First-principles data

Compound & Space group & System & Functional & Result \\
\hline
In2GeSiO7 & Cm, monoclinic & [100] axis strained by -3%, remaining dimensions unchanged & HSE06@PBE & theoretical smallest direct gap 4.604 eV \\
HfMoO5 & C2/m, monoclinic & - & HSE06@PBE & theoretical band gap 3.64 eV \\